PBE run on trigonal CCrFeN [P3m1], -2.4% biaxial strain in the (0001) plane, other dimensions held finished: total magnetic moment per atom = 0.50 Bohr magnetons per atom
PBEsol run on AuMn [P4/nmm] (remark: not the ground state) finished: total magnetic moment per atom = 1.80 Bohr magnetons per atom
LDA run on monoclinic Cl6IrNi [C2], -4.5% uniaxial strain along [100] finished: total magnetic moment per atom = 0.13 Bohr magnetons per atom
WC run on tetragonal NbO4Ti [I-4m2], +0.8% uniaxial strain along [110] finished: total magnetic moment per atom = 0.08 Bohr magnetons per atom